Crystal, Space group, Case, Functional, Remark, Isotropic hyperfine coupling A_iso of the ⁷³Ge nucleus [MHz], Anisotropic ⁷³Ge hyperfine coupling constant b (A∥ = a + 2b) [MHz]
A-lanthanum oxide, -, "nearest-neighbor Ge_La–v_O pair, charge 0, spin 1/2, on the O site with 4 La at a mean 2.39 Å, about Cs symmetry, nucleus: Ge with 2 O at 1.91 Å, part of the defect and with the most spin", DD-PBE0 on HSE06 geometries, this charge is never the stable one; the isotropic part lacks core polarization, 0.64, -24.3
tetragonal germanium dioxide, -, "Hg_Ge defect, charge -1, spin 1/2, about D2h symmetry, nucleus: Ge with 6 O at 1.85 to 1.90 Å, 3.45 Å from the atom with the most spin, mean of 4 alike", HSE06 hybrid DFT, the isotropic part lacks core polarization, 1.95, -0.15
zinc-blende SiGe, F-43m, "interstitial Co, an ordered alloy, charge +1, spin 1, about Td symmetry, nucleus: Ge with 4 Si at 2.40 Å, 4.86 Å from the atom with the most spin, mean of 4 alike", DD-PBE0 on HSE06 geometries, the isotropic part lacks core polarization, 1.37, 0.04
α-germanium, -, "nearest-neighbor P_Ge–v_Ge pair, at the measured lattice, charge 0, spin 1/2, about Cs symmetry, nucleus: Ge with 3 Ge at 2.46 to 2.48 Å, with the most spin", PBEsol on HSE06 geometries, "probably depends on the cell's size; sensitive to the k-mesh; rough, as it's sensitive to the k-mesh; the isotropic part lacks core polarization", -120, -8.99
w-aluminum nitride, -, "nearest-neighbor Ge_Al–v_Al pair, charge 0, spin 1, about C1 symmetry, nucleus: Ge with 4 N at 1.79 to 1.90 Å, part of the defect, 3.75 Å from the atom with the most spin", PBEsol on HSE06 geometries, the isotropic part lacks core polarization, 0.65, 0.03